Computed values

We ran optB88-vdW on rev-vdW-DF2 geometries on an ordered monolayer of the alcohol C4H10O (R-OH → RO* + ½ H2, R = butyl) on pristine (111) facet of Cu (5.21 molecules per nm², 2 per cell) (remark: this kind of calculation missed its lab check; such changes were mostly too negative; noisy by about 0.05 eV) and found that its ΔΦ is -1.52 eV.
When substitutional Ru at the Ti site 4.0 Å below the Al-terminated Al₃Ti(110) surface is calculated with BEEF-vdW on rescaled rev-vdW-DF2 geometries (remark: the same calculation in rev-vdW-DF2 missed its lab check on pure metals), the energy to replace one titanium atom with ruthenium using the elemental solids as reservoirs is -0.25 eV.
When a free pair of neutral tellurium and iodine atoms (lowest electronic state found, relative to the separate atoms) is calculated with scalar-relativistic CCSD(T) (remark: not checked against measurements), the energy relative to the separated atoms at R = 2.4 Å is -1.425 eV.
When the (V_Ga + Ge_Ga) complex in β-gallium sesquioxide in C2/m (charge 0, spin 1, on the Ga site with 4 O at a mean 1.84 Å and the Ga site with 4 O at a mean 1.84 Å, about C2h symmetry, nucleus: Ga with 6 O at 1.92 to 2.11 Å, 3.47 Å from the atom with the most spin, mean of 2 alike) is calculated with hybrid DFT (HSE06), the ⁶⁹Ga quadrupole coupling constant is 13.0 MHz, the η_Q is 0.05 and the spin-up minus spin-down electron count in the atom's Voronoi cell is -0.001 electrons.
When W on Zr's site in free-standing monolayer 1T-ZrS2 is calculated with r²SCAN+rVV10 + SOC (remark: such values missed their lab check), the (0/1-) thermodynamic transition level above the valence band edge is 1.16 eV, the (0/1-) thermodynamic transition level below the conduction band edge is 0.33 eV and the Fermi-level position of the 0/-1 charge-state transition, with the vacuum level as zero is -5.60 eV.
When an O atom (bonded to 2 In and 1 Ga; 3.68 Å from the defect) at interstitial H (charge +1; as a hydroxyl; nearest metals Zn at 2.2 Å, In at 2.6 Å, Ga at 2.7 Å, In at 2.8 Å and Ga at 2.9 Å) in InGaZnO₄ with an amorphous structure is calculated with DFT (r2SCAN) (remark: such values missed their lab check; a learned potential made the glass), the ¹⁷O quadrupole coupling constant (C_Q) is 4.41 MHz and the asymmetry parameter η of the electric field gradient tensor is 0.18.
We ran rev-vdW-DF2//r²SCAN+rVV10 on the reaction HfCl3* → HfCl2* + Cl* (further dissociation; following HfCl4 → HfCl3* + Cl*; the grafted Hf is bonded to three N of the surface) on clean β-Si₃N₄(0001) (1.50 nm² cell) (remark: not checked against measurements) and found that its reaction energy, E(products) − E(reactants) is 0.49 eV.
When the gas-phase ion-pair formation e⁻ + Zr(OiPr) → Zr⁺ + OiPr⁻ + e⁻ is calculated with PBE0-D3(BJ)//ωB97X-D3(BJ) (remark: not checked against measurements; an atom's spin-orbit lowering may be too small), the E_th (thermochemical, 0 K) is 9.51 eV.